First-principles data

crystal, symmetry, system, functional, remark, result
Si8C7Ge, Pmm2, "neutral V_C defect (site 3 of 5), 32-atom host supercell", PBEsol, -, average DOS within approximately ±0.4 eV of the Fermi level 0.098 states/eV per atom
MgCdZnO3, P63mc, "neutral V_Cd defect, 48-atom host supercell, chemical potentials taken from the elemental phases", r²SCAN+rVV10, -, ΔE_f 5.20 eV
BaAuZnGa2, I-4m2, "(100) surface, 4.6 Å film", N12, -, average DOS within approximately ±0.2 eV of the Fermi level 0.623 states/eV per atom
CdZn5SeTe5, P3m1, "I_Se defect, 1/4 substitution", PBEsol, -, substitution energy E_sub 1.31 eV
Hf2N, P-3m1, "(11-20) surface, film thickness 14.4 Å", r2SCAN, -, mean nearest-neighbour distance 2.195 angstrom; slab thickness d between the centres of the outermost atoms 12.81 angstrom; shortest interatomic distance 2.066 angstrom
MoBiF6, R-3, -, WC, -, total magnetic moment per atom 0.38 μB per atom
LaZnF5, C2/c, -, PBEsol, -, theoretical largest E_g near the Fermi energy 5.208 eV; theoretical E_gap (HOMO-LUMO) 5.208 eV
LaAu3As2, P-1, "(100) surface, film thickness 8.4 Å", PBEsol, -, theoretical bandgap energy 0.00 eV
Y2Ni4AuAs3, P-4m2, "neutral V_Ni defect (site 2 of 3), 30-atom host supercell, chemical potentials taken from the elemental phases", LDA, doubtful: it includes the strain energy of another functional's geometry, ΔE_f 0.86 eV
SrMnSb2, P4/nmm, "(101) surface, film thickness 12.2 Å", r2SCAN, not the ground state; doubtful: it includes the strain energy of another functional's geometry, surface energy per unit area 0.75 J m⁻²
ordered Sn0.6Si0.2Ge0.2, R3m, -, PET-OMAD-S (machine-learned potential), -, single-crystal elastic constant C44 19.10 GPa; maximum zone-centre phonon frequency ω_max of the modelled cell 350.9 cm-1; enthalpy of mixing ΔH_mix from the R3m end members Sn3Ge2 and Sn3Si2 1.792 meV/atom; Poisson's ratio ν_H in the Hill approximation 0.301; empirical-model Hv 3.400 GPa; isotropic aggregate V_P 3.889 km/s
Sc3PtZn3Si2, P31m, "neutral V_Sc defect, 27-atom host supercell, chemical potentials taken from the elemental phases", PBEsol, -, ΔE_f 3.88 eV
ordered Zr0.5Ti0.5F3, R-3m, "Nb_Zr defect, 1/4 substitution", r2SCAN, doubtful: the cell isn't fully relaxed, average DOS within approximately ±0.4 eV of the Fermi level 0.385 states/eV per atom; spin polarization ratio near the Fermi energy 4.58 %; total spin moment m_s of the cell 2.114 μ_B; max. atomic spin moment m_s 1.387 μ_B
Ti5Ru4Pd, P4/mmm, "(101) surface, film thickness 9.0 Å", PBEsol, -, average DOS within approximately ±0.2 eV of the Fermi level 0.849 states/eV per atom
ordered Hf2.5Zr0.5Co2, P4/mmm, "(110) surface, film thickness 8.9 Å", PBEsol, -, work function 3.90 eV
In2AlN2As, Imm2, "Hg_In defect, 1/10 substitution", r2SCAN, -, lattice parameter along the a axis 3.614 angstrom; lattice constant b 10.61 angstrom; c-axis lattice parameter 5.402 angstrom; average of the 3 shortest interatomic distances from the doping site 2.356 angstrom; volume change per atom 0.273 %